Calculated properties

Within DFT (r2SCAN), PdF4 (Fdd2) (absolute temperature 600 K) is found to have a frequency at which the normalised accumulated lattice thermal conductivity reaches 50% of 50 1/cm and a frequency at which the normalised accumulated lattice thermal conductivity reaches 90% of 147 1/cm.

Within DFT (r2SCAN), Hf7TiO16 (P-1) (at 600 K) is found to have a frequency at which the normalised accumulated lattice thermal conductivity reaches 50% of 59 1/cm and a frequency at which the normalised accumulated lattice thermal conductivity reaches 90% of 231 1/cm.

ScInIrO6 (P-31c) (absolute temperature 300 K) was studied in DFT (r2SCAN), where its frequency at which the normalised accumulated lattice thermal conductivity reaches 50% equals 65 1/cm and its frequency at which the normalised accumulated lattice thermal conductivity reaches 90% equals 142 1/cm.

Within DFT (r2SCAN), AgAlSeS (Cc) (at 300 K) is found to have a frequency at which the normalised accumulated lattice thermal conductivity reaches 50% of 31 1/cm and a frequency at which the normalised accumulated lattice thermal conductivity reaches 90% of 247 1/cm.

tetragonal rutile SnO2 (absolute temperature 600 K) was studied in DFT (r2SCAN), where its frequency at which the normalised accumulated lattice thermal conductivity reaches 50% equals 106 1/cm and its frequency at which the normalised accumulated lattice thermal conductivity reaches 90% equals 250 1/cm.

InSbO4 (P2_1/c) (absolute temperature 300 K) was studied in DFT (r2SCAN), where its frequency at which the normalised accumulated lattice thermal conductivity reaches 50% equals 81 1/cm and its frequency at which the normalised accumulated lattice thermal conductivity reaches 90% equals 195 1/cm.

Within DFT (r2SCAN), MgBe2S3 (Cc) (at 600 K) is found to have a frequency at which the normalised accumulated lattice thermal conductivity reaches 50% of 81 1/cm and a frequency at which the normalised accumulated lattice thermal conductivity reaches 90% of 235 1/cm.

RuAsO4 (I4_1md) (absolute temperature 300 K) was studied in DFT (r2SCAN), where its frequency at which the normalised accumulated lattice thermal conductivity reaches 50% equals 93 1/cm and its frequency at which the normalised accumulated lattice thermal conductivity reaches 90% equals 249 1/cm.

RbLaMo2O8 (P4/nnc) (absolute temperature 300 K) was studied in DFT (r2SCAN), where its frequency at which the normalised accumulated lattice thermal conductivity reaches 50% equals 50 1/cm and its frequency at which the normalised accumulated lattice thermal conductivity reaches 90% equals 166 1/cm.

FeRh2Se4 (C2/m) (absolute temperature 600 K) was studied in DFT (r2SCAN), where its frequency at which the normalised accumulated lattice thermal conductivity reaches 50% equals 57 1/cm and its frequency at which the normalised accumulated lattice thermal conductivity reaches 90% equals 126 1/cm.

Within DFT (r2SCAN), YBO3 (Cmcm) (absolute temperature 300 K) is found to have a frequency at which the normalised accumulated lattice thermal conductivity reaches 50% of 78 1/cm and a frequency at which the normalised accumulated lattice thermal conductivity reaches 90% of 187 1/cm.

Na2TiO3 (C2/c) (absolute temperature 300 K) was studied in DFT (r2SCAN), where its frequency at which the normalised accumulated lattice thermal conductivity reaches 50% equals 76 1/cm and its frequency at which the normalised accumulated lattice thermal conductivity reaches 90% equals 254 1/cm.

Within r2SCAN+rVV10, Cs2Pd3Se4 (Fmmm) (absolute temperature 300 K) is found to have a frequency at which the normalised accumulated lattice thermal conductivity reaches 50% of 39 1/cm and a frequency at which the normalised accumulated lattice thermal conductivity reaches 90% of 103 1/cm.

Cs2ZrO3 (Cmcm) (absolute temperature 300 K) was studied in DFT (r2SCAN), where its frequency at which the normalised accumulated lattice thermal conductivity reaches 50% equals 212 1/cm and its frequency at which the normalised accumulated lattice thermal conductivity reaches 90% equals 445 1/cm.

Ca4Sb2Te (I-42d) (at 600 K) was studied in r2SCAN+rVV10, where its frequency at which the normalised accumulated lattice thermal conductivity reaches 50% equals 42 1/cm and its frequency at which the normalised accumulated lattice thermal conductivity reaches 90% equals 99 1/cm.

Within r2SCAN+rVV10, CsMgCl3 (P6_3/mmc) (absolute temperature 300 K) is found to have a frequency at which the normalised accumulated lattice thermal conductivity reaches 50% of 100 1/cm and a frequency at which the normalised accumulated lattice thermal conductivity reaches 90% of 259 1/cm.